Computed values

compound; system; theory; remark; result
amorphous SiO2 surface bearing 4.1 OH groups per nm²; "bis(ethylcyclopentadienyl)ruthenium adsorbed on a full inhibitor layer of pivalic acid (bound by tBuCOOH + OH* → C5H9O2* + H2O; 2.8 per nm²), 1.45 nm² cell"; transition-state theory on ωB97M-V//r²SCAN+rVV10; "not checked against measurements; one patch of a glass that a learned potential made; the slab has a lower form; with estimated vibrations"; "activation energy for molecular desorption from the Arrhenius equation at 250 °C 0.70 eV; log10 k_des (k_des in s⁻¹) for desorption of the intact molecule at 150 °C 9.9; log10 k_des (k_des in s⁻¹) for desorption of the intact molecule at 250 °C 11.5; log10 k_des (k_des in s⁻¹) for desorption of the intact molecule at 350 °C 12.6"
bare W(110); "MoCl5 adsorbed on a full inhibitor layer of (dimethylamino)trimethylsilane (bound by SiMe3(NMe2) → SiC5H14N* + ½ H2; 2.0 per nm²), 1.48 nm² cell"; transition-state theory on rev-vdW-DF2//r²SCAN+rVV10; "not checked against measurements; its electronic state is in doubt; the inhibitors move aside, over an unknown barrier; with estimated vibrations"; "activation energy for molecular desorption from the Arrhenius equation at 400 °C 5.21 eV; log10 k_des (k_des in s⁻¹) for desorption of the intact molecule at 250 °C -31.6; log10 k_des (k_des in s⁻¹) for desorption of the intact molecule at 400 °C -20.4; log10 k_des (k_des in s⁻¹) for desorption of the intact molecule at 550 °C -13.3"